{"formula": "Ca5La3Cu8O16", "sg": "P4/mmm, tetragonal", "xc": "r2SCAN+U", "ρ [g cm⁻³]": 5.74, "decomposition energy ΔE_d (compound minus competing phases) [meV per atom]": 71, "DOS at E_F [per eV per atom]": 0.14}